Simulation summary

r²SCAN+U gives LiCa7Fe8Te8O48 [P1] a V/N of 12.6 Å^3/atom. HSE06 predicts that Ag20Ge10OS20 [P-1] has a V/N of 22.5 Å^3/atom. r²SCAN gives Co3Pt4 [R-3m] a V/N of 13.7 Å^3/atom. r²SCAN gives BiHf8Zr7O32 [Cmm2] a V/N of 11.4 Å^3/atom. r²SCAN+rVV10 predicts that CdZn4Te5 [R3m] has a V/N of 29.5 Å^3/atom. r²SCAN gives Heusler Co2FeSn a V/N of 13.2 Å^3/atom. r²SCAN predicts that Mo8B16H [R3m] (spin-paired calculation) has a V/N of 8.8 Å^3/atom. HSE06 gives Sr2HfZrO6 [P21/c] a V/N of 13.7 Å^3/atom.